When F8PTa (space group Cmmm) (at a pressure of 1.5 GPa) is calculated with vdW-DF-cx, the V/N is 13.9 Å^3/atom.
We ran MACE-MPA-0 (machine-learned potential) on Co2FeNi3 (space group P2/m) (remark: without LO-TO splitting) and found that its maximum zone-center phonon frequency (no LO-TO splitting) is 264 cm-1.